Formula & Space group & Functional & Calculated direct gap E_g,dir [eV] \\
\hline
Rb₂CuRhF₆ & Fm3̄m & r2SCAN & 0.956 \\